- BaSnPCl (space group R3m, #160): PET-OMat-S (machine-learned potential) G_Hill 6.82 GPa, aggregate Young's modulus Y (VRH) 16.88 GPa, elastic tensor component C11 43.09 GPa, elastic tensor component C12 17.68 GPa, elastic tensor component C13 2.25 GPa, elastic tensor component C33 6.76 GPa
- Mg2SnSiN4 (space group I-4): PET-OMat-S+D3(BJ) (machine-learned potential) G_Hill 76.28 GPa, aggregate Young's modulus Y (VRH) 195.5 GPa, elastic tensor component C11 227.9 GPa, elastic tensor component C12 100.7 GPa, elastic tensor component C13 126.6 GPa, elastic tensor component C33 180.5 GPa